Computed values

Zr$_2$Si in I4/mcm, #140, (321) facet by r2SCAN+rVV10 → specific surface energy 2.45 J/m2
Co$_2$ZrIn in Fm$\bar{3}$m, #225, (110) facet by r2SCAN → electron work function 4.27 eV
B$_3$C$_2$N$_5$ in P3m1, #156, scheme: MBD-FI, parts: layers by HSE06 without dispersion (on r2SCAN+rVV10's structures) → HSE06 exfoliation energy without dispersion correction 45.8 meV Å⁻²
Ta$_{41}$Sb$_8$Se$_8$ in P4/mmm, #123 by r2SCAN → bulk modulus B 89 GPa
Ti$_7$V$_2$Os$_8$Si$_2$ in I4/mmm, #139 by r2SCAN → E$_f$ -0.68 eV atom⁻¹
Hf$_3$BiSe in P4/nmm, #129, (001) facet by rev-vdW-DF2 → electron work function 4.51 eV
AlHfBO$_5$ in C2/c, #15 by r2SCAN → volume 8.9 Å3/atom
CsScC6Te2 in P21/m by r2SCAN+rVV10 → total magnetic moment per atom 0.00 μB/atom
ZrAu$_4$Al$_2$ in I4/mmm, #139, (110) facet by r2SCAN → specific surface energy 0.91 J/m2
Co$_3$Ni in P4/nmm, #129 by r2SCAN → shear modulus G 106 GPa, tensile modulus 272 GPa
BeSiAs$_2$ in P$\bar{4}$m2, #115 by r2SCAN → bulk modulus B 85 GPa
Cs$_2$Rb$_2$BaSrTh$_2$O$_8$ in P2, #3, (001) facet by r2SCAN (remark: about 1.5 eV more on a face of like energy) → semilocal EA -1.80 eV, semilocal ionisation potential IP = E$_{vac}$ − E$_V$ 1.74 eV
Nb$_{14}$CoAl$_6$C$_7$ in P6$_3$/m, #176 by r2SCAN → bulk modulus B 183 GPa
ZrWMo in Imma, (100) surface by r2SCAN → specific surface energy 3.04 J/m2
Sr$_6$Mn$_2$TiGe$_3$O$_{18}$ in P4mm, #99 by r2SCAN → total magnetic moment per atom 0.00 μB/atom
Lu$_2$Sc$_2$C$_3$ in I2$_1$3, #199, (100) facet by r2SCAN+rVV10 → semilocal ionisation potential IP = E$_{vac}$ − E$_V$ 3.28 eV, semilocal EA 2.63 eV